According to r2SCAN+U, Bi2FeO2F4 (space group P21/c) has a volume of 13.6 Å³ per atom.
According to r2SCAN+D4, H₃IO₂ (space group P1) has a volume of 14.3 Å³ per atom.